Simulation summary

formula, symmetry, case, functional, remark, result
orthorhombic Ag5Sn, Cmmm, -, vdW-DF2, doubtful: it relaxed to a cell whose proportions differ from the given one's by over 8%, volume 21.5 Å^3/atom
orthorhombic Cu2SiSe3, Imm2, "As_Se defect (next to 3 Cu and 1 Si), substituted fraction x = 1/15", PBEsol, -, N(E) within ~0.4 eV of EF 0.212 states/eV per atom
rhombohedral ordered Ba0.75Ca0.25Rh2In, R-3m, -, r²SCAN, -, ρ_calc 7.134 g/cm3; average nearest-neighbor distance 2.738 Å; cell length a 9.281 Å; c 16.24 Å; average distance between Ba and its 2 nearest neighbours 2.955 Å; average distance between Ca and its 2 nearest neighbours 2.745 Å
orthorhombic ScAgGa (100) surface, Immm, 4.5 Å thick, vdW-DF2, doubtful: it includes the strain energy of another functional's geometry, surface energy per unit area 0.79 J/m2
monoclinic Ag2SnSbTe4, P2/m, "Pb_Sb defect, substituted fraction x = 1/4", r²SCAN, -, cell length a 7.407 Å; b-axis lattice constant 4.314 Å; c 7.476 Å; mean dopant-site bond length (CN = 6) 3.181 Å; change in cell volume per atom 0.349 %
orthorhombic BaCaGe (100) surface, Pnma, 4.2 Å thick, HSE06, -, theoretical minimum direct band gap 0.599 eV
B1 NbC, -, "Bi_Nb defect, substituted fraction x = 1/16", optB88-vdW, doubtful: it includes the strain energy of another functional's geometry, ΔE_sub 6.94 eV
orthorhombic BeCd4Te5, Imm2, -, HSE06, -, E_form -0.55 eV per atom